Simulation summary

At the DD-PBE0 on HSE06 geometries level, Re_Ga in wurtzite GaN (charge +1, spin 1/2, about Cs symmetry, nucleus: Ga with 4 N at 1.93 to 1.98 Å, 3.28 Å from the atom with the most spin, mean of 2 alike) shows a ⁶⁹Ga quadrupole coupling constant of 11.6 MHz and a N↑ − N↓ in the atom's Voronoi cell of 0.007 electrons.

At the HSE level, the Be_Ga–Vac_Ga pair in monoclinic Ga₂O₃ (charge -1, spin 1/2, on the Ga site with 4 O at a mean 1.84 Å and the Ga site with 6 O at a mean 2.00 Å, about C1 symmetry, nucleus: Ga with 5 O at 1.87 to 1.99 Å, part of the defect, 3.3 Å from the atom with the most spin) (remark: this charge is never the stable one; the ground state is unsure; the sign means little, as η is near 1) shows a ⁶⁹Ga quadrupole coupling constant of 30.8 MHz and a nuclear quadrupole coupling asymmetry η of 0.95.

According to r2SCAN on HSE06 geometries, Mn_Ga in monoclinic InGaZnO₄ (P2/m) (Ga and Zn ordered in rows, charge -1, spin 5/2, about Cs symmetry, nucleus: Ga with 5 O at 1.84 to 2.22 Å, 3.33 Å from the atom with the most spin, mean of 2 alike) (remark: the sign means little, as η is near 1) has a ⁶⁹Ga quadrupole coupling constant of 16.5 MHz.